Calculated properties

r2SCAN ΔSCF gives an O atom (neighbours Ga at 1.84 Å (which has 4 O), Ga at 1.85 Å (4 O), Ga at 1.92 Å (5 O); 3.8 Å from the defect) at interstitial H (charge -1; as H on metal; nearest metals Ga at 1.6 Å, Ga at 2.6 Å, Ga at 2.7 Å, Ga at 2.8 Å and Zn at 2.9 Å) in non-crystalline Ga-Zn oxide of metal composition Ga:Zn = 5:1 (remark: not checked against measurements; a learned potential made the glass; usually not the lowest form at this charge; without the cell's charged background, about 0.2 eV higher per unit of positive charge) a ΔE_B(O 1s) with respect to the pristine-film O average of 0.80 eV.
PBEsol ΔSCF on r2SCAN+rVV10 geometries predicts that a surface O atom (bonded to H and 2 La; accepting an H bond from O; 0.2 Å above the adsorbate-free surface's top heavy atom) beside intact adsorbed HCOOH on hydroxylated (0001) slab of hexagonal La₂O₃ (OH coverage: 10.0 nm⁻²) (0.83 nm⁻² coverage) (remark: its lab check passed, but had no case like this; one of several forms of this termination; the surface is metastable, as it has a lower form; the substrate's O line converged slowly; at best metastable, as a reacted form is lower; a bond of the surface opens; a little less sure, as it converged slowly) has an O 1s BE shift from the substrate signal of 2.29 eV.
HSE06 ΔSCF gives an O atom (bonded to 2 Al at 1.76 to 1.78 Å and 1 Ga at 2.22 Å; 4.6 Å from the defect's centre; 1.0 Å into the amorphous Al2O3 from the interface) at an O vacancy (charge 0; 0.8 Å into the β-Ga2O3 from the interface) in a stack of amorphous Al₂O₃ on the (2̄01) surface of β-Ga₂O₃ (remark: atoms' shifts narrowly missed their lab check; one small model of the interface; the glass has partly ordered) a defect-induced shift in the O 1s binding energy of the same atom of 0.01 eV.
PBEsol ΔSCF on r2SCAN geometries predicts that S substituting for O complexed with Mg substituting for Hf in monoclinic HfO₂ (charge 0, on the O site with 3 Hf at 2.04 to 2.14 Å, atom: O with 1 S at 1.70 Å, 1 Mg at 2.10 Å and 2 Hf at 2.20 to 2.45 Å, 1.7 Å from the defect) (remark: such values missed their lab check) has an O 1s XPS chemical shift vs. the equivalent site in the defect-free crystal of 1.56 eV and an O 1s core-level shift with respect to the site-averaged pristine bulk value of 1.32 eV.
HSE06 ΔSCF on r2SCAN geometries predicts that interstitial H complexed with Zr substituting for Ga in beta-Ga₂O₃ (charge 0, on the Ga site with 6 O at 1.94 to 2.07 Å, atom: O with 3 Ga at 1.87 to 1.88 Å, 2.3 Å from the defect) (remark: such values missed their lab check) has an O 1s XPS chemical shift vs. the equivalent site in the defect-free crystal of -0.46 eV and an O 1s core-level shift with respect to the site-averaged pristine bulk value of -0.33 eV.
LAK ΔSCF on r2SCAN geometries gives an O atom (neighbours Ga at 1.85 Å (which has 4 O), Ga at 1.88 Å (4 O), Ga at 1.97 Å (5 O); 2.89 Å from the defect) at interstitial H (charge -1; as H on metal; nearest metals Ga at 1.7 Å, In at 1.9 Å, Ga at 3.0 Å, Ga at 3.3 Å and In at 3.3 Å) in non-crystalline In-Ga oxide of metal composition In:Ga = 1:2 (remark: not checked against measurements; a learned potential made the glass; usually not the lowest form at this charge; without the cell's charged background, about 0.2 eV higher per unit of positive charge) a ΔE_B(O 1s) with respect to the pristine-film O average of 0.45 eV.
HSE06 ΔSCF gives an O atom (bonded to 3 Ga at 1.87 to 1.95 Å; 3.5 Å from the defect's centre; 3.9 Å into the amorphous InGaZnO4 from the interface) at N on O's site with added H (charge 0; 0.7 Å into the amorphous InGaZnO4 from the interface) in a stack of amorphous Al₂O₃ film on amorphous InGaZnO₄ (remark: atoms' shifts narrowly missed their lab check; one small model of the interface; includes a wider rearrangement of the stack) an O 1s binding energy shift relative to the average inside the defect-free amorphous InGaZnO₄ of 0.51 eV.
HSE06 ΔSCF predicts that an O atom (bonded to 1 Si at 1.63 Å, 1 Hf at 2.07 Å and 1 Zr at 2.29 Å; 2.3 Å from the defect's centre; 0.3 Å into the amorphous SiO2 from the SiO2/Hf0.5Zr0.5O2 interface nearest the channel's lower face) at an O vacancy (charge 0; 0.1 Å into the amorphous SiO2 from the SiO2/Hf0.5Zr0.5O2 interface nearest the channel's lower face) in a stack of Hf0.5Zr0.5O2/SiO2 on Si(001) (remark: atoms' shifts narrowly missed their lab check; one small model of the interface) has an O 1s core-level shift relative to the mean binding energy inside the defect-free amorphous SiO₂ on the channel's upper face of -0.31 eV.
LAK ΔSCF on r2SCAN geometries gives an O atom (neighbours Ga at 1.86 Å (which has 3 O), Zn at 1.96 Å (4 O), Zn at 2.02 Å (5 O), Zn at 2.03 Å (5 O); 2.9 Å from the defect) at an O vacancy (charge 0; the missing O was bonded to 1 In, 1 Ga and 2 Zn; nearest metals Ga at 1.4 Å, Zn at 1.6 Å, Zn at 1.7 Å, In at 2.7 Å and Zn at 3.3 Å) in amorphous phase of In-Ga-Zn-O with 5:1:6 cation stoichiometry (remark: not checked against measurements; a learned potential made the glass) a ΔE_B(O 1s) with respect to the pristine-film O average of 0.60 eV.
LAK ΔSCF on r2SCAN geometries predicts that an O atom (neighbours Ga at 1.82 Å (which has 4 O), Zn at 1.97 Å (4 O), Zn at 2.04 Å (4 O), Zn at 2.07 Å (4 O)) in non-crystalline Ga-Zn oxide of metal composition Ga:Zn = 1:5 (undefected host, quenched structure no. 5) (remark: not checked against measurements; a learned potential made the glass) has a ΔE_B(O 1s) with respect to the pristine-film O average of 0.43 eV.
LAK ΔSCF on r2SCAN geometries predicts that an O atom (neighbours Ga at 1.86 Å (which has 4 O), Ga at 1.92 Å (3 O), Ga at 1.98 Å (5 O); 2.4 Å from the defect) at an O vacancy (charge 0; the missing O was bonded to 1 In and 2 Ga; nearest metals In at 1.4 Å, Ga at 1.5 Å, Ga at 2.5 Å, In at 3.4 Å and Ga at 3.6 Å) in non-crystalline In-Ga oxide of metal composition In:Ga = 1:5 (remark: not checked against measurements; a learned potential made the glass) has a ΔE_B(O 1s) with respect to the pristine-film O average of 0.10 eV.
HSE06 ΔSCF on r2SCAN geometries gives an O atom (neighbours Ga at 1.81 Å (which has 4 O), Zn at 2.06 Å (3 O), In at 2.44 Å (6 O), In at 2.44 Å (6 O); 3.13 Å from the defect) at an O vacancy with one H 2.1 Å away (charge -1; as H on metal; the missing O was bonded to 3 In and 1 Zn; the metals nearest to the vacant site are Zn at 1.7 Å, In at 1.7 Å, In at 2.1 Å, In at 2.6 Å and Zn at 3.6 Å) in amorphous phase of In-Ga-Zn-O with 2:1:2 cation stoichiometry (remark: not checked against measurements; a learned potential made the glass; it may ionize in a larger cell; metals trap two of the electrons, and in HSE06 such forms are almost never as stable as charge +1; without the cell's charged background, about 0.2 eV higher per unit of positive charge) a ΔE_B(O 1s) with respect to the pristine-film O average of 0.11 eV.
r2SCAN ΔSCF on r2SCAN+rVV10 geometries gives an O atom (bonded to C, and to 2 W of the surface) of intact adsorbed CF3COOH on uncovered (110) face of tungsten (0.88 nm⁻² coverage) (remark: not checked against measurements) a ΔBE(O 1s) vs. O bonded to C in CF₃COOH(g) (adsorbate-free surface work function Φ added) of -2.83 eV, an O 1s BE shift, initial-state part (adsorbate-free surface WF added, reference: O bonded to C in gas-phase CF₃COOH) of 1.25 eV and an electronic relaxation part of the work-function-corrected oxygen 1s XPS shift vs. O attached to C in CF₃COOH vapour (Φ of the adsorbate-free surface added) of -4.08 eV.
r2SCAN ΔSCF gives an O atom (neighbours Ga at 1.83 Å (which has 4 O), Ga at 1.87 Å (4 O), Zn at 2.00 Å (4 O)) in non-crystalline Ga-Zn oxide of metal composition Ga:Zn = 2:1 (undefected host, quenched structure no. 5) (remark: not checked against measurements; a learned potential made the glass) a ΔE_B(O 1s) with respect to the pristine-film O average of 0.16 eV.
r2SCAN ΔSCF gives the O atom (of those within 4 Å) whose 1s level changes most at an O vacancy (charge 0) in non-crystalline In-Zn oxide of metal composition In:Zn = 1:3 (remark: not checked against measurements; a learned potential made the glass; most sites may ionize in a larger cell; some sites aren't minima in HSE06; some sites include a lasting rearrangement of the glass) an O 1s XPS binding-energy shift from the element's mean in the defect-free film (27-site average) of -0.03 eV, an O 1s core-level shift (CLS) from the mean O 1s BE of the defect-free film, minimum across 27 sites of -0.82 eV, a maximum ΔE_B(O 1s) over 27 sites, referenced to the mean for O in the defect-free film of 0.80 eV, an O 1s binding energy shift scatter (1σ, 27 sites) of 0.34 eV, an O 1s XPS binding energy shift from the oxygen average of the defect-free film, mean of the 3 sites coordinated to 2 In and 2 Zn of -0.19 eV and an O 1s XPS binding energy shift from the oxygen average of the defect-free film, mean of the 4 sites coordinated to 3 In and 1 Zn of -0.30 eV.
HSE06 ΔSCF predicts that an O atom (bonded to 1 H at 0.98 Å, 1 Ga at 2.11 Å, 1 In at 2.24 Å and 1 Hf at 2.33 Å; bonded to the added H; 1.9 Å into the amorphous In3GaZn2O8 from the interface) at N on O's site with added H (charge +5; spin moment 1 μB; 1.8 Å into the amorphous In3GaZn2O8 from the interface) in a stack of amorphous HfO₂ film on amorphous In₃GaZn₂O₈ (remark: atoms' shifts narrowly missed their lab check; one small model of the interface; the mean of any spin-split line; includes a wider rearrangement of the stack; atoms move off their sites) has an O 1s binding energy shift relative to the average inside the defect-free amorphous In₃GaZn₂O₈ of 2.32 eV.
PBEsol ΔSCF on r2SCAN geometries predicts that B substituting for Be complexed with B substituting for Be in α-BeO (charge 0, atom: O with 1 B at 1.40 Å and 2 Be at 1.57 to 1.58 Å, 1.4 Å from the defect) (remark: such values missed their lab check) has a ΔE_B(O 1s) relative to the perfect crystal of -0.66 eV.
r2SCAN ΔSCF gives an O atom (neighbours In at 2.06 Å (which has 5 O), In at 2.08 Å (5 O), In at 2.08 Å (5 O); 2.52 Å from the defect) at an O vacancy (charge +2; the missing O was bonded to 4 In; nearest metals In at 2.4 Å, In at 2.4 Å, In at 2.4 Å, In at 2.5 Å and In at 3.1 Å) in In₂O₃ with an amorphous structure (remark: not checked against measurements; a learned potential made the glass; without the cell's charged background, about 0.2 eV higher per unit of positive charge) a ΔE_B(O 1s) with respect to the pristine-film O average of 0.22 eV.
PBEsol ΔSCF on HSE06 geometries predicts that an O atom (bonded to 1 H at 0.99 Å, 1 Zn at 2.01 Å and 1 In at 2.10 Å; bonded to the added H; 5.0 Å into the amorphous InGaZn4O7 from the interface) at Hf on Zn's site with added H (charge +3; 3.5 Å into the amorphous InGaZn4O7 from the interface) in a stack of amorphous HfO₂ film on amorphous InGaZn₄O₇ (remark: atoms' shifts narrowly missed their lab check; one small model of the interface; includes a wider rearrangement of the stack) has an O 1s binding energy shift relative to the average inside the defect-free amorphous InGaZn₄O₇ of 1.06 eV, an initial-state contribution to the O 1s core-level shift relative to the mean line position inside defect-free amorphous InGaZn₄O₇ of 0.49 eV and a final-state relaxation component of the oxygen 1s photoemission shift from the average line inside the amorphous InGaZn₄O₇ before the defect is introduced of 0.57 eV.
HSE06 ΔSCF on r2SCAN geometries gives an O atom (neighbours Ga at 1.93 Å (which has 4 O), Zn at 2.02 Å (4 O), Zn at 2.02 Å (4 O), In at 2.11 Å (4 O); 3.98 Å from the defect) at an O vacancy (charge 0; the missing O was bonded to 1 In, 2 Ga and 1 Zn; nearest metals In at 1.6 Å, Ga at 2.0 Å, Zn at 2.1 Å, Ga at 2.2 Å and Zn at 3.6 Å) in amorphous phase of In-Ga-Zn-O with 1:3:2 cation stoichiometry (remark: not checked against measurements; a learned potential made the glass) a ΔE_B(O 1s) with respect to the pristine-film O average of 0.28 eV.
HSE06 ΔSCF on r2SCAN geometries predicts that an O atom (neighbours Ga at 1.90 Å (which has 4 O), Ga at 1.93 Å (4 O), Ga at 2.21 Å (5 O), In at 2.22 Å (6 O)) in amorphous phase of In-Ga-Zn-O with 3:2:1 cation stoichiometry (undefected host, quenched structure no. 4) (remark: not checked against measurements; a learned potential made the glass) has a ΔE_B(O 1s) with respect to the pristine-film O average of 0.68 eV.
RPBE ΔSCF on r2SCAN+rVV10 geometries gives an O atom (bonded to C and Ti) of intact adsorbed Ti(OMe)4 on p(2×2)-O/Ir(111) (0.25 ML, fcc hollow) (0.98 nm⁻² coverage) (remark: not checked against measurements; a bond of the surface opens) a core-level O 1s binding-energy shift (relative to O bonded to C and Ti in gaseous Ti(OMe)4, after adding the adsorbate-free surface's work function) of -0.02 eV.
r2SCAN ΔSCF gives an O atom (neighbours In at 2.09 Å (which has 5 O), In at 2.19 Å (5 O), In at 2.25 Å (6 O)) in non-crystalline In-Zn oxide of metal composition In:Zn = 5:1 (undefected host, quenched structure no. 5) (remark: not checked against measurements; a learned potential made the glass) a ΔE_B(O 1s) with respect to the pristine-film O average of -0.37 eV.
r2SCAN ΔSCF on HSE06 geometries predicts that an O atom (bonded to 3 Hf at 2.05 to 2.11 Å; 4.0 Å from the defect's centre; 3.9 Å into the amorphous HfO2 from the interface) at an O vacancy (charge +2; 5.8 Å into the amorphous HfO2 from the interface) in a stack of amorphous HfO₂ film on amorphous InGa₃Zn₂O₈ (remark: atoms' shifts narrowly missed their lab check; one small model of the interface) has an O 1s binding energy shift relative to the average inside the defect-free amorphous HfO₂ of 0.15 eV.